Computed values

r2SCAN+rVV10 run on AcPtI, neutral I-on-Pt antisite in a sheet, 24-atom cell (remark: doubtful) finished: M_tot per cell = 0.000 μ_B, max. atomic spin moment ms = 0.000 μ_B
PBEsol run on inverse perovskite La3InN, neutral N vacancy defect, relative to the pure elements, supercell of 40 atoms (remark: doubtful) finished: energy of formation = 3.75 eV
PBEsol run on RuCo2Ni (space group P3m1), neutral Ru on the Co site (next to 9 Co and 3 Ni), relative to the pure elements, supercell of 36 atoms finished: energy of formation = 0.32 eV
r2SCAN+D3(BJ)-ATM run on Cs2VF4 (space group I4/mmm), (100) facet, slab thickness = 8.5 Å (remark: not the ground state) finished: VBM depth below vacuum = 1.45 eV
BLYP run on CuAu5Sn4 (space group I4) finished: mean density of states in a window of roughly ±0.2 eV centred on EF = 0.416 states/eV per atom
PBEsol run on Mg2Zn6S2Te5I (space group P1), closely spaced impurity pair (remark: doubtful: the reference from which the result counts may be unsound) finished: energy change ΔE on forming the pair from isolated defects = -0.373 eV
r²SCAN run on AgSbS2 (space group P2/c), (001) facet, slab thickness = 16.2 Å finished: VBM depth below vacuum = 5.05 eV
r²SCAN run on Cu2Al3 (space group P-3m1), Ge substituting for Cu, on 1 of 12 sublattice sites (remark: doubtful) finished: ΔE_sub = 2.02 eV